DFT results

Fe$_{2}$Cu$_{2}$Sr$_{3}$O$_{5}$S$_{2}$ (No. 139) ((001) plane strained biaxially by +2%) was studied in DFT (PBEsol), where its magnetic moment equals 0.53 μB per atom.
Within MS1, ordered Cu$_{2}$CdSi$_{0.5}$Ge$_{0.5}$S$_{4}$ (No. 38) is found to have a calculated smallest direct gap of 0.992 eV.
C$_{12}$H$_{6}$N$_{2}$O$_{2}$S$_{2}$ (No. 14) (pressurized to 6 GPa) was studied in rVV10, where its hole mass (harmonic mean over directions) equals 1.539 m_e.
lead cadmium tin telluride (Pb$_{2}$CdSnTe$_{4}$) (No. 2) was studied in DFT (r2SCAN), where its volume equals 32.6 Å³ per atom.